## YRhIr [Imma, no. 74], (1 0 1) facet, terminated by Ir over Y
r²SCAN results
workfunction: 3.47 eV